Simulation summary

rev-vdW-DF2 gives the reaction MoO(C6H6)* → Mo(C6H6)* + O* on Mo(110) (remark: the saddle has no imaginary mode on a rigid slab; the barrier may be too low, as DFT didn't follow the whole path) a Mo-O distance in the transition state (breaking bond) of 2.70 Å, a net Bader charge on the adsorbate in the transition state of -2.07 e and a zero-point correction to the forward barrier of -0.02 eV.